Calculated properties

According to r²SCAN+rVV10, F2 on an amorphous SiO2 surface with an Si-CH3 density of 4.1 nm⁻² (molecular adsorbate, areal density 0.69 nm⁻²) (remark: one small patch, and a learned potential made the glass; at best metastable, as a reacted form is lower in r2SCAN+rVV10) has a shortest non-bonded adsorbate F to surface H distance of 2.48 angstrom and a largest change in F–F bond distance upon adsorption of 0.007 angstrom.